Q: What does PW91 give for MoAg (Cmmm) ((010) in-plane biaxial strain of +1.2%) (remark: doubtful: it relaxed to a cell whose proportions differ from the given one's by over 8%)?
A: The DOS near E$_F$ (about ±0.2 eV) is 0.715 states/eV per atom, the average Fermi velocity is 5.253 10⁵ m/s, the ΔE vs. the undeformed cell is 2.287 meV/atom and the average in-plane normal stress (+ tensile, − compressive) is 1.843 GPa.

Q: What does DFT (r2SCAN) give for LaAg$_2$ (P6/mmm)?
A: The DOS near E$_F$ (about ±0.2 eV) is 0.798 states/eV per atom and the average Fermi velocity is 4.605 10⁵ m/s.

Q: What does DFT-PBEsol give for Sn$_2$CGe (R3m) (uniaxially strained by -1% along [1-100])?
A: The DOS near E$_F$ (about ±0.2 eV) is 0.202 states/eV per atom, the average Fermi velocity is 4.460 10⁵ m/s, the ΔE vs. the undeformed cell is 0.686 meV/atom and the uniaxial stress (tension positive) is -0.893 GPa.

Task: estimate the DFT-PBE result for PtCoNi$_6$ (P4/mmm).
Answer: DOS near E$_F$ (about ±0.2 eV) 1.481 states/eV per atom, spin polarisation near the Fermi level -72.76 % and highest spin moment of any atom 1.872 μ_B

Q: What does DFT-PBE give for A15 Ti$_3$Ir ((111) plane strained biaxially by -3%, remaining dimensions unchanged)?
A: The DOS near E$_F$ (about ±0.2 eV) is 1.269 states/eV per atom, the ΔE vs. the undeformed cell is 35.03 meV/atom and the average in-plane normal stress (+ tensile, − compressive) is -12.29 GPa.

Task: estimate the DFT-PBE result for Sn$_3$Si$_2$C$_3$ (Amm2).
Answer: DOS near E$_F$ (about ±0.2 eV) 0.373 states/eV per atom

Q: What does DFT-PBEsol give for Mo$_3$Co$_2$Ni (Cmmm) (fixed Fe$_3$Co$_2$Ni cell)?
A: The DOS near E$_F$ (about ±0.2 eV) is 1.074 states/eV per atom.

Task: estimate the DFT (r2SCAN) result for titanium monoarsenide (TiAs) (P6$_3$/mmc) (P63/mmc symmetry prior to optimization).
Answer: DOS near E$_F$ (about ±0.2 eV) 0.467 states/eV per atom, VRH shear modulus G 80.27 GPa, VRH Young's modulus 198.9 GPa, elastic stiffness coefficient c$_{11}$ 202.7 GPa, elastic stiffness coefficient c$_{12}$ 75.81 GPa and elastic stiffness coefficient c$_{13}$ 92.90 GPa

Task: estimate the RPBE result for Co2Ni2PtSi3 (Pm).
Answer: DOS near E$_F$ (about ±0.2 eV) 0.696 states/eV per atom, spin polarisation near the Fermi level -22.03 % and highest spin moment of any atom 0.990 μ_B

Q: What does DFT-PBE give for Ti$_2$WMoSi$_4$ (Pmm2) ((001) in-plane biaxial strain of -1.5%)?
A: The DOS near E$_F$ (about ±0.2 eV) is 0.439 states/eV per atom.

Q: What does PBE+D3(BJ) give for VWS2Se2 (P3m1) (-1% biaxial strain in the (0001) plane)?
A: The DOS near E$_F$ (about ±0.2 eV) is 0.249 states/eV per atom, the spin polarisation near the Fermi level is -36.06 %, the highest spin moment of any atom is 0.720 μ_B, the ΔE vs. the undeformed cell is 2.779 meV/atom and the average in-plane normal stress (+ tensile, − compressive) is -2.371 GPa.

Task: estimate the rev-vdW-DF2 result for HfSiCSn (Pmm2).
Answer: DOS near E$_F$ (about ±0.2 eV) 0.688 states/eV per atom

Q: What does DFT (r2SCAN) give for WTiO$_4$ (Cmmm)?
A: The DOS near E$_F$ (about ±0.2 eV) is 0.614 states/eV per atom.

Q: What does DFT-PBEsol give for Heusler ZnCo$_2$Ge?
A: The DOS near E$_F$ (about ±0.2 eV) is 0.648 states/eV per atom, the average Fermi velocity is 2.663 10⁵ m/s, the spin polarisation near the Fermi level is 21.08 %, the highest spin moment of any atom is 0.099 μ_B, the free-carrier plasma energy averaged over all directions is 4.248 eV and the direction-averaged ρλ is 11.80 10⁻¹⁶ Ω m².

Task: estimate the LDA (VWN) result for TiWC$_2$ (R-3m) (fixed ZrWC$_2$ cell).
Answer: DOS near E$_F$ (about ±0.2 eV) 0.366 states/eV per atom and average Fermi velocity 5.233 10⁵ m/s

Q: What does MS2 give for AgCuAu (I4mm)?
A: The DOS near E$_F$ (about ±0.2 eV) is 0.295 states/eV per atom.

Task: estimate the DFT-PBEsol result for B2 CaCd (Pm-3m).
Answer: DOS near E$_F$ (about ±0.2 eV) 0.640 states/eV per atom, average Fermi velocity 7.037 10⁵ m/s, free-carrier plasma energy averaged over all directions 6.138 eV and direction-averaged ρλ 10.72 10⁻¹⁶ Ω m²

Task: estimate the r²SCAN+rVV10 result for HfSTe (P3m1).
Answer: DOS near E$_F$ (about ±0.2 eV) 0.259 states/eV per atom

Q: What does AM05 give for Sr$_2$TiNbO$_6$ (I4/m) ((001) in-plane biaxial strain of -3%)?
A: The DOS near E$_F$ (about ±0.2 eV) is 0.209 states/eV per atom, the ΔE vs. the undeformed cell is 24.00 meV/atom and the average in-plane normal stress (+ tensile, − compressive) is -10.45 GPa.

Task: estimate the DFT-PBEsol result for Be$_2$Ge (Fm-3m).
Answer: DOS near E$_F$ (about ±0.2 eV) 0.085 states/eV per atom

Q: What does rev-vdW-DF2 give for PtVGeSi (Pm) ((001) in-plane biaxial strain of -3%)?
A: The DOS near E$_F$ (about ±0.2 eV) is 0.612 states/eV per atom, the ΔE vs. the undeformed cell is 19.55 meV/atom and the average in-plane normal stress (+ tensile, − compressive) is -7.066 GPa.

Task: estimate the WC result for NbSi$_4$C$_3$Ge$_2$ (P3m1).
Answer: DOS near E$_F$ (about ±0.2 eV) 0.380 states/eV per atom

Task: estimate the DFT-PBE result for TeMoO$_6$ (Amm2) (remark: doubtful).
Answer: DOS near E$_F$ (about ±0.2 eV) 0.182 states/eV per atom

Task: estimate the DFT-PBE result for CrGeSeTe (R3m).
Answer: DOS near E$_F$ (about ±0.2 eV) 0.379 states/eV per atom, average Fermi velocity 6.193 10⁵ m/s, spin polarisation near the Fermi level 99.57 % and highest spin moment of any atom 4.213 μ_B